Computed values

We ran r²SCAN+U on FeOsO4 (I41md) and found that its CBM effective mass is 1.90 m0.
We ran r²SCAN+rVV10 on Cd2ZnTe2Se (No. 36) and found that its CBM effective mass is 0.11 m0.
We ran r²SCAN+rVV10 on LiTl2IrCl6 (P-3m1) and found that its CBM effective mass is 1.20 m0.
When PbC2O4·2H2O (Pnma) is calculated with r²SCAN+rVV10, the CBM effective mass is 9.70 m0.